formula & space group & system & functional & remark & result \\
\hline
Cs3NbO4 & Imm2 & +1.5% biaxial strain in the (001) plane & HSE06 hybrid DFT & - & calculated Eg^dir 4.745 eV; elastic strain energy 1.193 meV/atom; direction-averaged in-plane stress σip (positive for tension) 0.575 GPa \\
W₃VS₂Se₄Te₂ & P3m1 & - & r²SCAN+D3(BJ) & - & highest spin magnetic moment among all atomic sites 1.077 μ_B \\
Cu2HgGeSe3Te & Cm & +2.4% uniaxial strain along [010] & r2SCAN meta-GGA & - & longest Cu bond length in the first coordination shell 2.569 Å; average strain perpendicular to the loading direction -0.791 % \\
In2Al4P5Sb & P3m1 & +1.5% biaxial strain in the (10-10) plane, other dimensions held & DFT (PBEsol) & - & elastic strain energy 5.232 meV/atom; direction-averaged in-plane stress σip (positive for tension) 2.468 GPa \\
ordered Mg₀.₂Zn₀.₄Hg₀.₄Te & Imm2 & - & r2SCAN meta-GGA & - & volume 32 Å³ per atom \\
Mg₂Co₂Ge & P4/mbm & - & DFT (PBEsol) & - & polycrystalline transverse sound velocity 3.158 km/s; ΘD (elastic) 430.0 K \\
Sr₂ZnPBi & Cmc2₁ & - & HSE12 & - & calculated Eg 0.5 eV \\
UNTe & P4/nmm & - & DFT-LDA & doubtful: it relaxed to a cell whose proportions differ from the given one's by over 8% & net magnetic moment μ 0.3 μB per atom \\